First-principles data

- Cu2ZrCl6 [Cm]: r2SCAN+rVV10 net magnetization 0.0 μB/atom
- AgNO3·H2O [P1]: r2SCAN+D4 net magnetization 0.0 μB/atom
- bismuth telluride iodide [R-3m]: rev-vdW-DF2 net magnetization 0.0 μB/atom
- Fe2Ge [Pbcm]: r²SCAN net magnetization 1.4 μB/atom
- CaPt2As2 [P4/nmm]: r²SCAN net magnetization 0.0 μB/atom
- RbHfF5 [Pnma]: r²SCAN net magnetization 0.0 μB/atom
- K4Ta4Si3O18 [P-43m]: r²SCAN net magnetization 0.0 μB/atom
- NaGa2Al2 [P4/nmm]: r²SCAN net magnetization 0.0 μB/atom
- SrPbTi2O6 [I4mm]: r²SCAN net magnetization 0.0 μB/atom
- NiAs-type manganese(II) selenide: HSE06+D3 net magnetization 0.0 μB/atom
- ScMgPdAl [F-43m]: GGA-PBEsol net magnetization 0.0 μB/atom
- BeSi3P2 [I-4m2]: r²SCAN net magnetization 0.0 μB/atom